DFT results

Calculations on HfTaMg2 (space group P4/mmm) with r2SCAN meta-GGA yield a density of states within about 0.2 eV of the Fermi energy of 0.921 states/eV per atom, an average band velocity magnitude at E_F of 3.579 10⁵ m/s, a direction-averaged Drude plasma frequency of 4.575 eV, an unscreened plasma energy in the basal plane of 5.051 eV, a bare c-axis plasma frequency ω_p,c of 3.430 eV and a direction-averaged ρλ of 10.12 10⁻¹⁶ Ω m².
Calculations on TaPt3Zn2 (space group P4/mmm) (on the lattice of VPt3Zn2) with r2SCAN meta-GGA yield a density of states within about 0.2 eV of the Fermi energy of 0.306 states/eV per atom.
Calculations on YPt₂Ge₂ (space group No. 139) with DFT (PBEsol) yield a density of states within about 0.2 eV of the Fermi energy of 0.547 states/eV per atom.
With r2SCAN meta-GGA, we obtain for SrMgZn5 (space group I-4m2) a density of states within about 0.2 eV of the Fermi energy of 0.256 states/eV per atom.
Calculations on Sc₄InAl (space group No. 187) with DFT (PBEsol) yield a density of states within about 0.2 eV of the Fermi energy of 1.363 states/eV per atom.
Calculations on Sr₂PtAl (space group No. 160) (+2% strain along [112̄0], no Poisson relaxation) with HISS yield a density of states within about 0.2 eV of the Fermi energy of 0.659 states/eV per atom, an average band velocity magnitude at E_F of 5.471 10⁵ m/s, a strain energy of 2.424 meV atom⁻¹ and a uniaxial stress (+ tensile, − compressive) of 1.037 GPa.
Calculations on ZrCu₂Sn (space group No. 194) with DFT (PBEsol) yield a density of states within about 0.2 eV of the Fermi energy of 0.256 states/eV per atom, a modulus of rigidity (Hill average) of 53.35 GPa, a Hill Young's modulus E_H of 141.1 GPa, a C11 of 209.8 GPa, a C12 of 132.2 GPa and a C13 of 81.48 GPa.
With DFT (PBEsol), we obtain for HfNiBi (space group F-43m) (+3% biaxial strain in the (110) plane) a density of states within about 0.2 eV of the Fermi energy of 0.607 states/eV per atom, an average band velocity magnitude at E_F of 4.548 10⁵ m/s, a strain energy of 16.53 meV atom⁻¹ and an average in-plane stress (tensile positive) of 4.300 GPa.
With r2SCAN meta-GGA, we obtain for Zn₃STe₂ (space group No. 164) a density of states within about 0.2 eV of the Fermi energy of 0.300 states/eV per atom.
With revTPSS, we obtain for Ta₂MnRu (space group No. 225) a density of states within about 0.2 eV of the Fermi energy of 0.864 states/eV per atom and an average band velocity magnitude at E_F of 3.107 10⁵ m/s.
Calculations on Hf₄CN₃ (space group No. 65) with r2SCAN+SOC yield a density of states within about 0.2 eV of the Fermi energy of 0.259 states/eV per atom.
Calculations on W3Mo5 (space group C2) (on the lattice of Ta3Mo5) with AM05 yield a density of states within about 0.2 eV of the Fermi energy of 0.568 states/eV per atom.